{"compound": "H-covered Si(001)-2×1", "system": "reaction SiH3CH3(g) + H* → SiH2CH3* + H2(g) (exchange with a surface group; the two bonds swap partners) at a surface Ge atom next to Si, 2.36 nm² cell", "method": "HSE06-D3(BJ)//r2SCAN+rVV10", "remark": "its k-points omit Γ, so the gap may be too wide", "calculated band gap of the thin slab before the reaction step (surface states included) [eV]": 2.42, "E_HOMO − E_vac of the slab before the reaction step [eV]": -5.62, "lowest unoccupied orbital energy of the unreacted slab on the vacuum scale [eV]": -3.20, "calculated band gap of the thin slab at the transition state (surface states included) [eV]": 1.72, "calculated E_gap (thin slab, incl. surface states, after reaction, any gas product removed) [eV]": 2.41, "E_HOMO − E_vac of the slab after the reaction step with any gaseous product removed [eV]": -5.52}
{"compound": "bixbyite In2O3", "space_group": "Ia-3", "system": "Pb on In's site, on the 24d site with 6 O neighbours at a mean 2.19 Å", "method": "r2SCAN", "remark": "this charge state isn't settled", "nearest-neighbour distance dNN of Pb (neighbour: O), charge 0 [angstrom]": 2.22, "displacement of Pb from the lattice site in charge state 0 [angstrom]": 0.02}
{"compound": "copper at the Σ5 [001](210) symmetrical tilt grain boundary in fcc rhodium", "system": "substituting for Rh, 3.1 solute atoms per nm²", "method": "LAK + Landauer transport", "remark": "the same calculation in r2SCAN missed its lab check on pure metals' clean boundaries; may not be converged", "solute-induced increase in specific grain boundary resistance [fΩ m²]": 0.124, "specific resistance (resistance × area) [fΩ m²]": 0.426, "mean probability of electron backscattering at the interface [%]": 50.2, "conductance per area from the Landauer formula [×10¹⁵ S/m²]": 1.180}
{"compound": "H_i in a-InGaZnO4", "system": "mean over sites", "method": "r2SCAN", "remark": "a learned potential made the glass; not checked against measurements", "lowest single-hop barrier for proton transfer to another O, charge +1 [eV]": 0.66}